First-principles data

a-SiO2 (4.1 OH/nm²), C atom (in a molecule with no bond to the surface; bonded to 3 H and C) of intact adsorbed EtOH, θ = 0.69 nm⁻²; r²SCAN on r²SCAN+rVV10 geometries (remark: one small patch, and a learned potential made the glass; the surface is metastable, as it has a lower form); initial-state Bader charge of C (no core hole) -0.02 e; QTAIM charge of C in the presence of the core hole, including the hole's charge -1.12 e; number of electrons gained by the adsorbate on core-hole formation from Bader analysis, which overestimates the charge transfer 0.06